DFT results

Cd4SiAs4 (P-421c, no. 114), (210) surface plane by r2SCAN+rVV10 (remark: perhaps lowered by a distortion) => surface energy 0.49 J/m²